optPBE-vdW gives VMn3Ge2C2 (P3m1, No. 156) a volume of 11 Å³ per atom.